DFT results

- low-density amorphous InGaZnO4 (4.75 g/cm³), In atom (with a share of the trapped electrons; neighbours O at 2.28 and 2.30 Å; nearest metal Zn at 3.41 Å; 3.56 Å from the defect) at interstitial H (charge -1; as a hydroxyl; nearest metals Ga at 2.3 Å, In at 2.6 Å, Zn at 3.0 Å, Ga at 3.1 Å and In at 3.1 Å): r²SCAN (remark: such values missed their lab check, which had only other elements; a learned potential made the glass; metals trap two of the electrons, and in HSE06 such forms are almost never as stable as charge +1) indium-115 quadrupolar coupling C_Q 304 MHz, quadrupolar asymmetry parameter ηQ 0.24